Computed values

The etch step (*NH)3SiF + CH3F(g) → (*NH)2SiF2 + *NH(CH3) (CH3F breaking the Si-N back bond; NH in place of three of the site's O neighbours) on SiO₂(101) (α-cristobalite) with a surface hydroxyl density of 4.9 nm⁻² in the form of single silanols (A = 1.63 nm² per surface cell) was studied in RPBE//r²SCAN+rVV10 (remark: not checked against measurements), where its adsorption energy before reaction (negative if bound) equals -0.01 eV and its ΔE_rxn (separated reactants → product) equals 0.38 eV.
Within HSE06-D3(BJ)//r²SCAN+rVV10, the etch step (*Ge)(*Si)(*SiF)SiF + HF(g) → (*Ge)(*Si)SiF2 + *SiHF (HF breaking the Si-Si dimer bond; Ge in place of one of the site's Si neighbours) on Si(100)-(2×1), with one F on each dimer atom (1.18 nm² cell) (remark: not checked against measurements) is found to have an adsorption energy before reaction (negative if bound) of -0.32 eV and a ΔE_rxn (separated reactants → product) of -1.42 eV.